Computed values

Crystal  Space group  System  Method  Result
ruthenium vanadium tungsten oxide (RuV2WO10)  Pmn2_1  biaxially strained by +1% in the (001) plane  r2SCAN  longest distance from Ru to its first shell of neighbours 1.836 Å; strain normal to the (001) plane -1.233 %
ruthenium gallium phosphide (Ru2GaP)  P2_1  uniaxial [001] strain of -2%  PBEsol  longest distance from Ru to its first shell of neighbours 2.504 Å; mean transverse strain 0.739 %